Q: What does r2SCAN+rVV10 give for BeTe in #58?
A: The net magnetization is 0.00 μB per atom.

Task: estimate the r2SCAN+rVV10 result for KS9 in #4.
Answer: net magnetization 0.00 μB per atom